We ran r2SCAN meta-GGA on interstitial Be in MnCuAs (Pnma) (remark: may include the filling of a band) and found that its Be binding energy (one added atom) is -2.29 eV.
We ran r²SCAN+rVV10 on a (110) slab of In7RhSe20 (P1, no. 1) and found that its γ_surf is 0.21 J m-2.